Compound  Symmetry  Case  Functional  Remark  Result
Ca2Cu  Pnma  r2SCAN structure, axes b < a < c  GGA-PBEsol  without dispersion, so weakly bound layers or chains may lie too far apart  G/A (ballistic) across (111) 0.354 ×10¹⁵ S/m²
gaseous SbOF2  -  name: difluorooxoantimony  CCSD(T)//ωB97X-D3(BJ)  not checked against measurements  IE_v 11.67 eV; vertical electron affinity EA_v 3.60 eV; adiabatic electron affinity (EA_a) 3.96 eV; first VDE of the corresponding monoanion 4.31 eV